1. YLu3S8 (P1), on the lattice of YSc3S8: PBE0 calculated energy band gap 3.3 eV
2. ordered Al0.5Ga0.5P0.25As0.25Sb0.5 (No. 38): r2SCAN+D4 ΔHf -0.3 eV/atom
3. AlRhF6 (No. 148): WC volume 11 Å3/atom
4. Ta2WGe6 (No. 21): DFT (LDA) DOS near EF (about ±0.2 eV) 0.285 states/eV per atom
5. Sr2H3Br (P-3m1): DFT (r2SCAN) me* 0.52 m_0
6. TiTaAl (P63/mmc): DFT (LDA) volume 16 Å3/atom
7. Mo4Cr (P-1): HSEsol calculated energy band gap 0.0 eV
8. Mo2NiGa (No. 216): DFT (r2SCAN) lowest optical phonon frequency at Γ (imaginary shown as negative) 152.9 cm⁻¹
9. RbKPdBr4 (No. 47), at 1.5 GPa: DFT-PBEsol (remark: without LO-TO splitting) highest optical phonon frequency at Γ 262 cm⁻¹
10. MnGaAl (No. 131): DFT (r2SCAN) (remark: doubtful) ΔHf -0.2 eV/atom
11. Zr4Ta4ZnAu3 (I4mm): hybrid DFT (HSE06) calculated energy band gap 0.0 eV
12. ZnCd2Al2S6 (No. 1): DFT (r2SCAN) lowest optical phonon frequency at Γ (imaginary shown as negative) 51.77 cm⁻¹, direction-averaged optical dielectric constant 4.808, polarization-averaged long-wavelength refractive index 2.193